| crystal | case | method | result |
|---|---|---|---|
| clean Cu(111) | H2O adsorbed on a full inhibitor layer of pivalic acid (bound by tBuCOOH → C5H9O2* + ½ H2; 3.4 per nm²), in-plane cell area 1.48 nm² | r²SCAN+rVV10 | d(O_ads–Cu_surf), shortest 2.04 Å; d(H_ads–O_surf), shortest 1.78 Å; net molecular charge in the adsorbed state (Bader partitioning) 0.07 e |
| OH-covered Cu2O(100) (5.6 bridging OH per nm²), a model for native Cu oxide | tricarbonyl(trimethylenemethane)ruthenium adsorbed on a full inhibitor layer of acetic acid (bound by AcOH + OH* → C2H3O2* + H2O; 5.6 per nm²), less one molecule per cell,, in-plane cell area 1.43 nm² | r²SCAN+rVV10 | d(O_ads–Cu_surf), shortest 2.96 Å; Ru height of the precursor above the pristine layer's top heavy atom 1.5 Å; net molecular charge in the adsorbed state (Bader partitioning) -0.02 e |